Simulation summary

PET-OMAD-S (machine-learned potential) predicts that Ti2MoPd (Fm-3m, No. 225) has a shear modulus (Hill average) of 71.35 GPa, a Young's modulus (Hill average) of 188.2 GPa, an elastic constant C11 of 274.9 GPa, an elastic constant C12 of 122.2 GPa, an elastic constant C44 of 68.19 GPa and a Poisson's ratio (Hill average) of 0.319. PBEsol gives CaSc2Ru (P4/mmm, No. 123) a shear modulus (Hill average) of 29.52 GPa, a Young's modulus (Hill average) of 75.70 GPa, an elastic constant C11 of 154.1 GPa, an elastic constant C12 of 19.16 GPa, an elastic constant C13 of 30.59 GPa and an elastic constant C33 of 74.95 GPa. MACE-MPA-0 (machine-learned potential) gives CoPdNi2N (P4/mmm, No. 123) a shear modulus (Hill average) of 76.37 GPa, a Young's modulus (Hill average) of 202.9 GPa, an elastic constant C11 of 307.5 GPa, an elastic constant C12 of 135.4 GPa, an elastic constant C13 of 148.8 GPa and an elastic constant C33 of 292.5 GPa. PET-MAD-S 1.6 (machine-learned potential) predicts that Na2In2S3Se (C2, No. 5) has a shear modulus (Hill average) of 9.39 GPa, a Young's modulus (Hill average) of 25.60 GPa, a Poisson's ratio (Hill average) of 0.363, a longitudinal speed of sound in a polycrystal of 3.571 km/s, a transverse speed of sound in a polycrystal of 1.656 km/s and an elastic Debye temperature of 184.4 K. PBEsol predicts that Mg3CoMn6O16 (P3m1, No. 156) (remark: not the ground state) has a shear modulus (Hill average) of 69.36 GPa, a Young's modulus (Hill average) of 181.8 GPa, a highest zone-centre vibration of the computed cell of 712.3 cm⁻¹, a largest spin moment on one atom of 2.518 μB, an energy of mixing from Mg2Mn3O8 and Co2Mn3O8 in the P63mc structure of 9.856 meV/atom and a Poisson's ratio (Hill average) of 0.310. MACE-MPA-0 (machine-learned potential) gives CdGa2O4 (Imma, No. 74) a shear modulus (Hill average) of 60.62 GPa, a Young's modulus (Hill average) of 161.4 GPa, a highest zone-centre vibration of the computed cell of 637.4 cm⁻¹, a Poisson's ratio (Hill average) of 0.332, a longitudinal speed of sound in a polycrystal of 6.168 km/s and a transverse speed of sound in a polycrystal of 3.097 km/s. PET-OMAD-S (machine-learned potential) predicts that HgCd2STe2 (Cm, No. 8) has a shear modulus (Hill average) of 13.94 GPa, a Young's modulus (Hill average) of 37.94 GPa, a Poisson's ratio (Hill average) of 0.360, a longitudinal speed of sound in a polycrystal of 3.163 km/s, a transverse speed of sound in a polycrystal of 1.478 km/s and an elastic Debye temperature of 157.9 K. PET-OMAD-S (machine-learned potential) predicts that Ca6S5Se (C2/m, No. 12) has a shear modulus (Hill average) of 38.94 GPa, a Young's modulus (Hill average) of 95.82 GPa, a Poisson's ratio (Hill average) of 0.230, a longitudinal speed of sound in a polycrystal of 6.177 km/s, a transverse speed of sound in a polycrystal of 3.657 km/s and an elastic Debye temperature of 425.3 K. SevenNet-l3i5 (machine-learned potential) gives LiZrPdIn (F-43m) a shear modulus (Hill average) of 25.75 GPa, a Young's modulus (Hill average) of 71.54 GPa, an elastic constant C11 of 125.4 GPa, an elastic constant C12 of 98.35 GPa, an elastic constant C44 of 39.56 GPa and a Poisson's ratio (Hill average) of 0.389. MACE-MPA-0 (machine-learned potential) gives Mg5Pd (P4/mmm, No. 123) a shear modulus (Hill average) of 17.94 GPa, a Young's modulus (Hill average) of 47.47 GPa, an elastic constant C11 of 69.45 GPa, an elastic constant C12 of 29.91 GPa, an elastic constant C13 of 41.25 GPa and an elastic constant C33 of 45.25 GPa. PBEsol gives Pb3Sn2S4Se (R3m, No. 160) a shear modulus (Hill average) of 32.74 GPa, a Young's modulus (Hill average) of 82.89 GPa, an elastic constant C11 of 100.5 GPa, an elastic constant C12 of 30.39 GPa, an elastic constant C13 of 46.16 GPa and an elastic constant C33 of 84.80 GPa. PET-OMAD-S (machine-learned potential) predicts that Mg2Pt5Cu (I4/mmm) has a shear modulus (Hill average) of 75.51 GPa, a Young's modulus (Hill average) of 198.0 GPa, an elastic constant C11 of 291.1 GPa, an elastic constant C12 of 95.01 GPa, an elastic constant C13 of 144.8 GPa and an elastic constant C33 of 222.4 GPa.